{"formula": "monoclinic zirconia", "sg": "P2_1/c", "case": "Si substituting for Zr adjacent to Ti substituting for Zr, charge -1, spin 1/2, about C1 symmetry, nucleus: Zr with 7 O at 2.07 to 2.25 Å, 3.37 Å from the atom with the most spin", "xc": "r2SCAN on HSE06 geometries", "remark": "not checked against measurements", "⁹¹Zr nuclear quadrupole coupling constant (NQCC) [MHz]": -25.6}
{"formula": "HZO", "sg": "Pc", "case": "Y substituting for Zr, polar orthorhombic phase, Hf and Zr in alternate (001) planes, charge +1, spin 1, about C1 symmetry, nucleus: Zr with 7 O at 2.08 to 2.19 Å, 2.13 Å from the atom with the most spin", "xc": "DD-PBE0 on HSE06 geometries", "remark": "a lower, rearranged state exists", "⁹¹Zr nuclear quadrupole coupling constant (NQCC) [MHz]": 11.6, "net spin within the atom's Voronoi cell [electrons]": -0.021}